Simulation summary

HSE gives the (110) surface of AuZnGe [F-43m] (6.4 Å film) a calculated band gap of 0.00 eV.